Computed values

amorphous InGaZnO4 of low density (4.75 g/cm³), In atom (neighbours O at 1.99, 2.03, 2.07 and 2.15 Å; nearest metal Ga at 2.90 Å; 4.58 Å from the defect) at an O vacancy (charge +1; the missing O was bonded to 1 In, 1 Ga and 1 Zn; nearest metals Zn at 1.9 Å, In at 2.1 Å, Ga at 2.1 Å, Ga at 3.1 Å and Zn at 3.7 Å) / HSE06 on r2SCAN geometries (remark: a learned potential made the glass; this form is never the stable one in HSE06) / net s spin on the atom (in its PAW sphere) 0.001 electrons / net p spin on the atom (in its PAW sphere) 0.001 electrons / net d spin on the atom (in its PAW sphere) 0.001 electrons